First-principles data

According to hybrid DFT (HSE06), orthorhombic RuIr2Zn6Pd3 in Cmmm, No. 65 has an energy of formation of -0.44 eV per atom.
According to DFT (r2SCAN), Mg4SSe3 in R3m has an energy of formation of -1.51 eV per atom.
According to PET-OMAD-S (machine-learned potential), tetragonal Zr5Nb3 in P4/mmm, No. 123 has an energy of formation of 0.08 eV per atom.
According to DFT-PBEsol, La2Ni4ZnGe3 in P-4m2 has an energy of formation of -0.66 eV per atom.
At the DFT-PBEsol level, orthorhombic PdCu5 in Cmmm, No. 65 shows an energy of formation of -0.06 eV per atom.
At the r2SCAN+SOC level, BAl2PAs2 in Immm shows an energy of formation of 0.24 eV per atom.
According to DFT-PBEsol, monoclinic Rb2Li2GeO4 in C2/m, No. 12 has an energy of formation of -1.66 eV per atom.
At the PET-OMat-S (machine-learned potential) level, tetragonal BeAgAuSiS4 in I-4, No. 82 shows an energy of formation of -0.48 eV per atom.
At the MS-PBEl level, cubic Mn3Pb in Pm-3m, No. 221 (remark: not the ground state) shows an energy of formation of 0.29 eV per atom.
According to MACE-MPA-0 (machine-learned potential), cubic La4Ni3PtBi4 in P-43m, No. 215 has an energy of formation of -0.79 eV per atom.
At the DFT (LDA) level, rhombohedral ZnHg3SeTe3 in R3m, No. 160 shows an energy of formation of -0.22 eV per atom.
At the hybrid DFT (HSE06) level, orthorhombic TaRh in Pnma, No. 62 (remark: doubtful: it includes the strain energy of another functional's geometry) shows an energy of formation of -0.62 eV per atom.
According to WC, tetragonal ReAlSi in P4/nmm, No. 129 (remark: doubtful: it includes the strain energy of another functional's geometry) has an energy of formation of -0.50 eV per atom.
According to MS-B86bl, monoclinic CdZn2HgSe3Te in Cm, No. 8 (remark: doubtful: it includes the strain energy of another functional's geometry) has an energy of formation of -0.43 eV per atom.
At the hybrid DFT (HSE06) level, tetragonal ordered Hf1.5Ti0.5Rh in P4/mmm, No. 123 shows an energy of formation of -0.67 eV per atom.
At the hybrid DFT (HSE06) level, tetragonal FrAgCuPo2 in I-4m2, No. 119 shows an energy of formation of -0.33 eV per atom.
At the rSCAN level, tetragonal MgZr2Rh3 in P4/mmm, No. 123 (remark: doubtful: it includes the strain energy of another functional's geometry) shows an energy of formation of -0.82 eV per atom.
At the DFT (r2SCAN) level, HfSi2GeO8 in Cmm2 shows an energy of formation of -2.77 eV per atom.
According to PET-OMAD-S (machine-learned potential), Cs2Ag2Cd2Te3Se in C2 has an energy of formation of -0.59 eV per atom.
At the PET-OMAD-S (machine-learned potential) level, Na3SbS2Se2 in Fmm2 shows an energy of formation of -0.74 eV per atom.
At the PET-OMat-S (machine-learned potential) level, trigonal Be3Zn5S8 in P3m1, No. 156 shows an energy of formation of -0.86 eV per atom.
According to MACE-MPA-0 (machine-learned potential), NbPt6Sn in P4/mmm has an energy of formation of -0.51 eV per atom.
At the DFT-PBEsol level, orthorhombic Ba4SeSH4 in Cmmm, No. 65 shows an energy of formation of -1.13 eV per atom.
At the DFT (r2SCAN) level, orthorhombic Ti3Ir in Cmcm, No. 63 shows an energy of formation of -0.61 eV per atom.
At the DFT-PBEsol level, orthorhombic Sc3InO in Pmmm, No. 47 shows an energy of formation of -1.50 eV per atom.
According to DFT (r2SCAN), tetragonal K2AlTlTe4 in I-42m, No. 121 has an energy of formation of -0.81 eV per atom.
At the rev-vdW-DF2 level, rhombohedral Au2In3Sn in R3m, No. 160 (remark: doubtful: it includes the strain energy of another functional's geometry) shows an energy of formation of -0.18 eV per atom.
According to r2SCAN+D4, tetragonal ordered LaMg0.5Cd0.5 in P4/mmm, No. 123 has an energy of formation of -0.26 eV per atom.
At the DFT-PBEsol level, In2BNP2 in Cm shows an energy of formation of -0.11 eV per atom.
According to r2SCAN+rVV10, monoclinic ordered WSe0.25Te1.75 in Cm, No. 8 has an energy of formation of -0.14 eV per atom.
According to optB86b-vdW, rhombohedral LiAl2NbO6 in R3, No. 146 (remark: doubtful: it includes the strain energy of another functional's geometry) has an energy of formation of -2.90 eV per atom.
According to vdW-DF3-opt1, monoclinic TaAu5 in C2/m, No. 12 has an energy of formation of -0.01 eV per atom.